Simulation summary

Calculations on a neutral In-site vacancy (V_In) (site 4 of 8) in In₈Te₃Se₄S in P3m1, #156 (supercell of 48 atoms) with HSE06+D3(BJ) yield a calculated E_LUMO − E_HOMO of 0.000 eV and a highest spin magnetic moment among all atomic sites of 0.114 Bohr magnetons. Calculations on InGa4Al2As7 in R3m with DFT (PBEsol) yield a calculated E_LUMO − E_HOMO of 0.167 eV. Calculations on As on the Te site (As_Te) (site 2 of 3) in Mg₃Cd₂ZnTe₆ in P-4m2, #115 (site fraction 1/24) with DFT (PBEsol) yield a calculated E_LUMO − E_HOMO of 0.000 eV. With DFT (PBEsol), we obtain for Zn on the Cu site (Zn_Cu) in Cu₂HgGeSSe₃ in Cm, #8 (site fraction 1/8) a calculated E_LUMO − E_HOMO of 0.000 eV.